Calculations on a Zr self-interstitial (Zr$_{\mathrm{i}}$) in monoclinic zirconia (charge +1, spin 1/2, about C1 symmetry, nucleus: Zr with 7 O at 2.05 to 2.28 Å, 5.32 Å from the atom with the most spin) with DD-PBE0 on HSE06 geometries (remark: hardly checked against measurements for such a metal; the orbital term is left out, and may be large; the isotropic part lacks core polarization) yield an axial ⁹¹Zr hyperfine coupling b (A∥ = a + 2b) of -0.50 MHz.